Computed values

| Formula | Space group | Functional | Highest polar LO phonon frequency [cm^-1] |
|---|---|---|---|
| Ba2PO3N | Pnma, No. 62 | r²SCAN | 1110 |